DFT results

[r²SCAN with HSE06 band edges] Ag2HgSiS4 (space group I-42m, No. 121), mercury vacancy: transition level above valence band (+2/0) = 0.14 eV, transition level below conduction band (+2/0) = 1.39 eV, transition level above valence band (0/-2) = 0.37 eV, transition level below conduction band (0/-2) = 1.16 eV
[r²SCAN+rVV10 with HSE06 band edges] Mg2Al2Se5 (space group P-3m1, No. 164), aluminum vacancy, under the most favorable growth conditions for the defect: formation energy with Fermi level at valence band top (charge +1) = 1.02 eV, formation energy with Fermi level at valence band top (charge 0) = 1.76 eV, formation energy with Fermi level at valence band top (charge -1) = 2.29 eV, formation energy with Fermi level at valence band top (charge -2) = 3.20 eV, formation energy with Fermi level at valence band top (charge -3) = 4.28 eV
[DFT-HSE06] 4H-SiC (space group P63mc, No. 186), V_Si-mediated Bi_Si diffusion, q = -2, unpaired electrons: 1: migration barrier (within the (0 0 1) plane) = 3.43 eV, top of the highest hop in which the guest moves = 1.87 eV
[r²SCAN+rVV10] Ba4InP4 (space group P42/nmc, No. 137), (100) slab, outermost layer Ba (out of BaP), subsurface P (out of BaP) and Ba2InP2: surface energy = 0.70 J/m²
[DFT-HSE06] vacancy-ordered double perovskite Cs2TeCl6 (space group Fm-3m), (110) surface, ending in half a plane of Cl over Cs2TeCl2, from the bulk band edges: ionization energy = 6.97 eV
[r²SCAN+rVV10] Ag3InBr8 (space group C2/m, No. 12): volume = 27.8 Å³ per atom
[r²SCAN with HSE06 band edges] Ca5(BO3)3F (space group Cm, No. 8), oxygen self-interstitial, under the most favorable growth conditions for the defect: formation energy with Fermi level in mid gap = 0.87 eV
[r²SCAN with HSE06 band edges] Zr2WO4(PO4)2 (space group Pbcn), N on O's site, site 8d at 0.07 0.35 0.87: unpaired electrons (charge +2) = 1, unpaired electrons (charge 0) = 1, unpaired electrons (charge -1) = 0.00